Computed values

compound, space group, theory, remark, result
antiperovskite SnFe3C, Pm-3m, r²SCAN, -, calculated band gap 0.00 eV
VTlK2Se4, I-42m, r2SCAN+rVV10, -, density 4.57 g/cm³; energy above competing phases 19 meV/atom; cohesive energy 3.52 eV/atom
O, Aea2, r2SCAN+D4, -, volume 14.8 Å³/atom
Mn2CuNaO6, R3, r2SCAN+U, the magnetic order is undecided, largest atomic moment 2.68 μB; magnetisation 0.39 T